{"formula": "SrBiAsO5", "sg": "P-1", "case": "Cl on the O site (Cl_O) (site 5 of 5), substituted fraction x = 1/30", "xc": "TPSSh", "calculated gap between filled and empty levels [eV]": 1.592, "net spin moment of the cell [μB]": 1, "largest spin moment on one atom [μB]": 0.255}
{"formula": "HoSb", "sg": "Fm-3m", "case": "(110) surface, 4.3 Å film", "xc": "PBEsol", "work function [eV]": 4.49}
{"formula": "strontium metasilicate", "sg": "Pna21", "xc": "r2SCAN", "energy of formation [eV/atom]": -3.20, "measured": "SrSiO3 (C2/c): formation enthalpy -1633.9 kJ/mol, or -3.3868 eV/atom (298 K)"}
{"formula": "LaFI2", "case": "Ba on the La site (Ba_La) in a sheet, substituted fraction x = 1/9", "xc": "PBEsol", "substitution energy [eV]": 1.97}
{"formula": "ScAgTl2F6", "sg": "I4/m", "case": "Hg on the Tl site (Hg_Tl), substituted fraction x = 1/6", "xc": "vdW-DF-C09", "remark": "doubtful", "net spin moment of the cell [μB]": 0.383, "largest spin moment on one atom [μB]": 0.216}
{"formula": "D022 NbPd3", "sg": "I4/mmm", "case": "Ge on the Nb site (Ge_Nb), substituted fraction x = 1/9", "xc": "HSE06", "density of states within about 0.4 eV of the Fermi level [states/eV per atom]": 0.340}
{"formula": "(010)-oriented BiIn2GaS6 surface", "sg": "P21/m", "case": "film 7.6 angstroms in thickness", "xc": "LDA", "remark": "doubtful: it includes the strain energy of another functional's geometry", "surface energy [J/m2]": 0.55}
{"formula": "(001)-oriented ScAg2Zn surface", "sg": "Cmcm", "case": "film 4.6 angstroms in thickness", "xc": "LDA", "work function [eV]": 4.00}
{"formula": "Ba2CaAg2S4", "sg": "C2/m", "xc": "HSE06", "energy of formation [eV/atom]": -1.57}
{"formula": "Hf2RhZn", "case": "thin film exposing the (110) face, ≈9 Å thick, Rh → Au substitution at the outermost Rh sites", "xc": "HSE06", "work function [eV]": 4.48}
{"formula": "NaMg2InSe4", "sg": "I-42m", "xc": "HISS", "mean electron mass [m_e]": 0.23}
{"formula": "(101)-oriented IrCo4 surface", "sg": "I4/m", "case": "film 8.9 angstroms in thickness", "xc": "SCAN+rVV10", "remark": "doubtful: it includes the strain energy of another functional's geometry", "surface energy [J/m2]": 2.76}
{"formula": "RbNiInCl6", "sg": "P312", "xc": "MACE-MPA-0 (machine-learned potential)", "bulk modulus [GPa]": 16}
{"formula": "(10-10)-oriented ScCo2 surface", "sg": "P63/mmc", "case": "film 4.1 angstroms in thickness", "xc": "r2SCAN+rVV10", "net moment [μB/atom]": 0.96}
{"formula": "C15 ZrCo2", "sg": "Fd-3m", "case": "Hf on the Zr site (Hf_Zr), substituted fraction x = 1/8", "xc": "r2SCAN", "lattice constant a [Å]": 6.833, "mean distance from the doped site to its 16 nearest neighbours [Å]": 2.855, "change in volume per atom [%]": -0.265}
{"formula": "Ga8TeSe4S3", "sg": "P3m1", "case": "neutral Se vacancy (V_Se) (site 2 of 4), 48-atom host supercell", "xc": "r2SCAN+D3(BJ)", "mean outward shift of the defect site's first shell of neighbours [Å]": -0.315, "largest shift of a host atom [Å]": 0.319}